First-principles data

DFT (r2SCAN) predicts that CaY2Ag2Al7 [R-3m] has a shear modulus of 58.0 GPa, a Young's modulus of 141 GPa, a Poisson ratio of 0.22, a density of 4.39 g/cm³, a hydrostatic bulk modulus of 83.8 GPa and a universal anisotropy index of 0.03. DFT (r2SCAN) predicts that NiPd12Bi3 [P4/mmm] has a states at Fermi level with spin-orbit coupling of 0.47 per eV per atom.